When the etch step (*Ge)2(*GeH)Ge(OH) + H2O(g) + NH3(g) → (*Ge)2Ge(OH)2 + *GeH2 + NH3(g) (H2O breaking the Ge-Ge dimer bond, with NH3 as the proton's relay) on hydrogen-passivated Ge(100)-2×1 surface with one hydrogen atom on each dimer atom (1.28 nm² cell) is calculated with rev-vdW-DF2//r2SCAN+rVV10 (remark: r2SCAN+rVV10 missed its lab check on barriers; a higher saddle may lie on the way; other bonds change too; the saddle covers only part of the step), the activation barrier (from the adsorbed state) is 0.91 eV, the transition-state energy (relative to the separated reactants) is -0.05 eV and the reverse barrier (from the adsorbed products) is 0.60 eV. When the etch step (*N)2(*NH)SiF + HF(g) + HF(g) → (*N)(*NH)SiF2 + *NH + HF(g) (HF breaking the Si-N back bond (to *N), with a second HF as the proton's relay) on amorphous Si3N4 with 4.3 NH2 and 4.3 NH per nm² (at the Si that starts bonded to F at 1.61, N at 1.70, N at 1.78 and N at 1.82 Å, whose 1.78 Å bond breaks, 1.16 nm² cell) is calculated with rev-vdW-DF2//r2SCAN+rVV10 (remark: r2SCAN+rVV10 missed its lab check on barriers; a higher saddle may lie on the way; a proton is already shared or passed in the adsorbed state; its edge-sharing tetrahedra may be unusually reactive; one patch of a glass that a learned potential made; one site of one small amorphous model; the surface is metastable, as it has a lower form), the activation barrier (from the adsorbed state) is 1.60 eV. We ran rev-vdW-DF2//r2SCAN+rVV10 on the reaction Ga-O-H* + AlMe3 → Ga-O-AlMe2* + CH4 (next cycle's ligand exchange; following O-H* + GaMe3 → O-GaMe2* + CH4 and then O-GaMe2* + H2O → O-GaMe(OH)* + CH4 and then O-GaMe(OH)* + H2O → O-Ga(OH)2* + CH4; the grafted Ga is bonded to one O and one OH of the surface) on α-cristobalite SiO2(101) with a single-silanol density of 4.9 nm⁻² (1.63 nm² cell) (remark: r2SCAN+rVV10 missed its lab check on barriers; the starting surface has a lower form) and found that its activation barrier (from the adsorbed state) is 0.75 eV, its transition-state energy (relative to the separated reactants) is -0.54 eV and its reverse barrier (from the adsorbed products) is 1.48 eV. We ran RPBE//r2SCAN+rVV10 on the reaction O-H* + WF6 → O-WF5* + HF (first ligand exchange) on Si0.5Ge0.5(100), with OH on each dimer's Si and H on its Ge, on alternate sides of the row (1.22 nm² cell) (remark: r2SCAN+rVV10 missed its lab check on barriers; one random arrangement of the alloy) and found that its activation barrier (from the adsorbed state) is 0.44 eV, its transition-state energy (relative to the separated reactants) is 1.13 eV, its reverse barrier (from the adsorbed products) is 1.32 eV and its overall barrier (largest rise from any state to a later one, desorption included) is 1.13 eV. We ran rev-vdW-DF2//r2SCAN+rVV10 on the etch step CH2F2(g) → CH2F (on 1 Al and 1 O) + F (on 1 Al) (CH2F2 breaking its C-F bond) on bare α-Al2O3(1-102) (1.22 nm² cell) (remark: not checked against measurements) and found that its activation barrier (from the adsorbed state) is 1.34 eV, its transition-state energy (relative to the separated reactants) is 0.56 eV and its reverse barrier is 2.38 eV. We ran rev-vdW-DF2//r2SCAN+rVV10 on the reaction Si-H* + In(acac)3 → Si-In(acac)2* + Hacac (ligand exchange on a hydrogen-ended surface) on hydrogen-passivated Si(100)-2×1 surface with one H bonded to each dimer Si atom (1.18 nm² cell) (remark: not checked against measurements; crowded by its periodic images) and found that its activation barrier (from the adsorbed state) is 1.55 eV, its transition-state energy (relative to the separated reactants) is 0.76 eV, its reverse barrier (from the adsorbed products) is 1.46 eV and its overall barrier (largest rise from any state to a later one, desorption included) is 1.55 eV. When the reaction AsH2C(CH3)3(g) + Cl* → AsHC(CH3)3* + HCl(g) (exchange with a surface group; the molecule's H atom bonds to the surface group's Cl atom, and the rest of the molecule stays on the surface) at a surface In atom on otherwise clean InP(001)-2×4 with mixed dimers (a neighbouring P bears H, 2.77 nm² cell) is calculated with r2SCAN+rVV10 (remark: not checked against measurements; a higher saddle may lie on the way; the barrier may be largely the molecule's release from another site), the activation barrier (from the adsorbed state) is 1.80 eV, the transition-state energy (relative to the separated reactants) is 0.86 eV, the reverse barrier (from the adsorbed products) is 0.08 eV and the overall barrier (largest rise from any state to a later one, desorption included) is 1.95 eV.